Ga2Al3N5 (space group R3m) (-1.2% biaxial strain in the (0001) plane) was studied in DFT-PBEsol, where its volume equals 10.6 Å³/atom.